Simulation summary

rev-vdW-DF2 gives CH3 adsorbed on the mixed aluminum/rhodium-terminated (110) face of RhAl already covered with 3.0 CH2CHCH2 species per square nanometer (supercell area of 1.01 nm²) a minimum adsorbate–surface C–Rh distance of 2.18 angstrom and a C–H bond length in the adsorbate of 1.10 angstrom.
rev-vdW-DF2 predicts that Rh(acac)3 adsorbed on Rh(211) precovered with 1.1 acac per nm² (1.78 nm² cell, acac: acetylacetonate) has a minimum adsorbate–surface C–Rh distance of 2.14 angstrom, a minimum adsorbate–surface O–Rh distance of 2.10 angstrom, a maximum C-C bond length within the adsorbate of 1.51 angstrom, a length of the longest Rh-O bond within the adsorbed species of 2.03 angstrom and a length of the longest C-O bond within the adsorbed species of 1.38 angstrom.